Calculated properties

Ba₂CaS₃ (P3̄m1, no. 164), substitutional Sb impurity at the S site (Sb_S) (next to 3 Ba and 3 Ca), 1 in 12 by BLYP -> total spin moment per cell 0.995 Bohr magnetons, largest single-site spin moment (m_max) 0.266 Bohr magnetons
V3W3Mo2 (Immm) by DFT-PBEsol -> formation energy -0.10 eV/atom